Simulation summary

crystal	symmetry	system	theory	result
NaAgCdSe2	P3m1	-	HSE06	computed direct band gap 0.807 eV
SrAuP	Immm	(100) surface, 6.4 Å film	r2SCAN	mean density of states in a window of roughly ±0.2 eV centred on EF 0.297 states/eV per atom